Compound	Space group	Case	Method	Result
CaLa	P4/mmm, tetragonal	-	PET-OMAD-S (machine-learned potential)	G_VRH 6.16 GPa; polycrystalline Young's modulus (Hill) 16.80 GPa; frequency of the highest optical mode at Γ in the computed cell 180.6 cm^-1; Hill-averaged Poisson ratio 0.363; longitudinal sound velocity v_l (polycrystalline) 2.693 km/s; shear sound speed (polycrystalline) 1.248 km/s
NiAs-type nickel sulphide	-	-	PET-OMat-S (machine-learned potential)	G_VRH 17.52 GPa; polycrystalline Young's modulus (Hill) 50.29 GPa; elastic stiffness coefficient c11 163.1 GPa; elastic stiffness coefficient c12 116.8 GPa; elastic stiffness coefficient c13 106.8 GPa; elastic stiffness coefficient c33 177.1 GPa
Sn3Si5	P-4m2, tetragonal	-	GFN1-xTB (tight binding)	G_VRH 28.01 GPa; polycrystalline Young's modulus (Hill) 74.37 GPa; elastic stiffness coefficient c11 112.8 GPa; elastic stiffness coefficient c12 41.25 GPa; elastic stiffness coefficient c13 59.13 GPa; elastic stiffness coefficient c33 102.0 GPa
Sc3PbS4	Pm-3m, cubic	-	PET-OMAD-S (machine-learned potential)	G_VRH 37.87 GPa; polycrystalline Young's modulus (Hill) 99.47 GPa; frequency of the highest optical mode at Γ in the computed cell 290.0 cm^-1; Hill-averaged Poisson ratio 0.313; longitudinal sound velocity v_l (polycrystalline) 5.256 km/s; shear sound speed (polycrystalline) 2.741 km/s
cubic dirubidium sulfide	-	under an applied pressure of 8 GPa	PBEsol	G_VRH 5.14 GPa; polycrystalline Young's modulus (Hill) 14.90 GPa; elastic stiffness coefficient c11 59.43 GPa; elastic stiffness coefficient c12 43.24 GPa; elastic stiffness coefficient c44 3.76 GPa
TiWC	I-4m2, tetragonal	-	PET-OMAD-S (machine-learned potential)	G_VRH 89.68 GPa; polycrystalline Young's modulus (Hill) 235.2 GPa; elastic stiffness coefficient c11 451.6 GPa; elastic stiffness coefficient c12 145.2 GPa; elastic stiffness coefficient c13 138.0 GPa; elastic stiffness coefficient c33 230.0 GPa
lanthanum oxyselenide	P-3m1, trigonal	-	PET-OMAD-S (machine-learned potential)	G_VRH 37.74 GPa; polycrystalline Young's modulus (Hill) 96.63 GPa; frequency of the highest optical mode at Γ in the computed cell 414.6 cm^-1; Hill-averaged Poisson ratio 0.280; longitudinal sound velocity v_l (polycrystalline) 4.414 km/s; shear sound speed (polycrystalline) 2.439 km/s
KCdSb	P4/nmm, tetragonal	-	PBEsol	G_VRH 12.94 GPa; polycrystalline Young's modulus (Hill) 33.07 GPa; elastic stiffness coefficient c11 52.23 GPa; elastic stiffness coefficient c12 13.67 GPa; elastic stiffness coefficient c13 14.48 GPa; elastic stiffness coefficient c33 36.36 GPa